Computed values

## MgS2TeZn2 (space group P3m1, no. 156), Mg(Zn)^0 (next to 1 S and 3 Te), 54-atom cell
r2SCAN+D3(BJ)-ATM results
calculated width of the largest electronic gap close to EF: 1.028 eV
calculated energy of the lowest unoccupied state relative to the highest occupied state: 1.028 eV

## Pb3SSeTe (space group C2/m, no. 12)
TASK results
calculated energy gap: 1.32 eV